Calculated properties

When substitutional W on the Ti site (site 1 of 4) in Ti$_8$CN$_4$ (P$\bar{4}$m2) (1 in every 16 substituted) is calculated with r²SCAN+rVV10, the density of states within about 0.4 eV of the Fermi energy is 0.528 states/eV per atom.
When ordered Sr$_{0.5}$Ca$_{0.5}$RhGe (P4mm) is calculated with r2SCAN meta-GGA, the density of states within about 0.4 eV of the Fermi energy is 0.557 states/eV per atom.
We ran DFT (PBEsol) on substitutional La on the Ba site in Ba$_2$TiRuO$_6$ (I4/mmm) (1 in every 6 substituted) and found that its density of states within about 0.4 eV of the Fermi energy is 0.322 states/eV per atom, its spin polarisation of the electronic states near the Fermi level is -47.25 %, its total spin moment m$_s$ of the cell is 4.991 Bohr magnetons and its largest local magnetic moment (spin contribution) is 0.988 Bohr magnetons.
When Sc$_8$As$_3$Te$_3$Se (R$\bar{3}$m) is calculated with r²SCAN+SOC, the density of states within about 0.4 eV of the Fermi energy is 0.518 states/eV per atom.
When Zr$_2$TaWC$_4$ (P2/m) is calculated with HISS, the density of states within about 0.4 eV of the Fermi energy is 0.234 states/eV per atom.
When Sc$_3$Ru$_2$Ni (P4/mmm) is calculated with DFT-LDA, the density of states within about 0.4 eV of the Fermi energy is 0.573 states/eV per atom.
We ran HSE06 hybrid DFT on Ba$_3$Zn$_4$Ga$_2$ (C2/m) and found that its density of states within about 0.4 eV of the Fermi energy is 0.612 states/eV per atom.
When a neutral Cu antisite on the Mn site in CuMnTe$_2$ (P$\bar{4}$m2) (simulation box of 32 atoms) is calculated with r2SCAN meta-GGA, the density of states within about 0.4 eV of the Fermi energy is 0.549 states/eV per atom, the spin polarisation of the electronic states near the Fermi level is 42.03 %, the total spin moment m$_s$ of the cell is 26.1 Bohr magnetons and the largest local magnetic moment (spin contribution) is 4.315 Bohr magnetons.
We ran HSE06 hybrid DFT on substitutional Fe on the Au site (next to 9 Au and 3 Sn) in ζ′-Au$_5$Sn (1 in every 20 substituted) and found that its density of states within about 0.4 eV of the Fermi energy is 0.225 states/eV per atom, its spin polarisation of the electronic states near the Fermi level is -14.12 %, its total spin moment m$_s$ of the cell is 3.834 Bohr magnetons and its largest local magnetic moment (spin contribution) is 3.634 Bohr magnetons.
When the neutral Ta vacancy (site 3 of 3) in Ta$_3$Mo (P$\bar{1}$) (simulation box of 32 atoms) is calculated with HISS, the density of states within about 0.4 eV of the Fermi energy is 0.759 states/eV per atom.
When substitutional Al on the Zr site in ordered Zr$_{0.5}$Ti$_{0.5}$Se$_2$ (P2/m) (1 in every 4 substituted) is calculated with HSE06+D3(BJ), the density of states within about 0.4 eV of the Fermi energy is 0.179 states/eV per atom.
When P substituting for Sb (6-fold site) in InSb-IV (Cmcm) (1 in 12) is calculated with DFT (PBEsol), the density of states within about 0.4 eV of the Fermi energy is 0.359 states/eV per atom.
When MgYSc$_4$ (P4/mmm) is calculated with HSE06 hybrid DFT, the density of states within about 0.4 eV of the Fermi energy is 1.167 states/eV per atom.
When substitutional Mo on the Ta site (3-fold site) in Ta$_3$InB$_2$ (P6$_3$/mmc) (1 in every 18 substituted) is calculated with r2SCAN meta-GGA, the density of states within about 0.4 eV of the Fermi energy is 0.289 states/eV per atom.
We ran r2SCAN meta-GGA on substitutional Ge on the As site in BaCu$_6$As$_2$ (P4/mmm) (dopant: Ge, 12.5%) and found that its density of states within about 0.4 eV of the Fermi energy is 0.295 states/eV per atom.
We ran r2SCAN meta-GGA on Pd substituting for Cu in Sc4Rh2AuCu (R-3m) (1 in 4) and found that its density of states within about 0.4 eV of the Fermi energy is 0.573 states/eV per atom.
When a neutral La self-interstitial in La$_3$FeGa$_3$Ge$_2$ (P31m) (simulation box of 27 atoms) is calculated with HSE12s, the density of states within about 0.4 eV of the Fermi energy is 0.363 states/eV per atom.
When substitutional Sn on the Ga site (11-fold site) in TiIrGa$_5$ (P4/mmm) (1 in every 20 substituted) is calculated with DFT (PBEsol), the density of states within about 0.4 eV of the Fermi energy is 0.434 states/eV per atom.
When substitutional Nb on the Zr site (13-fold site) in Zr$_3$Ge (I$\bar{4}$) (dopant: Nb, 8.33%) is calculated with OFR2, the density of states within about 0.4 eV of the Fermi energy is 0.941 states/eV per atom.
We ran DFT-LDA on Fe3Co4Al (P4/mmm) and found that its density of states within about 0.4 eV of the Fermi energy is 0.875 states/eV per atom, its spin polarisation of the electronic states near the Fermi level is -53.66 % and its largest local magnetic moment (spin contribution) is 2.595 Bohr magnetons.
When Te on the Cl site (site 1 of 3) in Ru2Cl5Br (Amm2) (1/20 substitution) is calculated with HSE06+D3(BJ), the density of states within about 0.4 eV of the Fermi energy is 0.211 states/eV per atom.
When V$_6$Cr$_5$In (Immm) is calculated with vdW-DF3-opt2, the density of states within about 0.4 eV of the Fermi energy is 0.914 states/eV per atom.
We ran r²SCAN+D3(BJ)-ATM on Nb$_2$TiVO$_8$ (Cmmm) and found that its density of states within about 0.4 eV of the Fermi energy is 0.346 states/eV per atom, its spin polarisation of the electronic states near the Fermi level is 63.68 % and its largest local magnetic moment (spin contribution) is 1.832 Bohr magnetons.
We ran HSE06 hybrid DFT on Mn$_3$ZnC$_2$ (P6$_3$/mmc) and found that its density of states within about 0.4 eV of the Fermi energy is 0.250 states/eV per atom, its spin polarisation of the electronic states near the Fermi level is -10.19 % and its largest local magnetic moment (spin contribution) is 2.872 Bohr magnetons.